DFT results

Cu2NiSr (R-3m), (10-10) slab, 7.1 Å thick by SCAN+rVV10 => mean density of states in a window of roughly ±0.2 eV centred on EF 0.530 states/eV per atom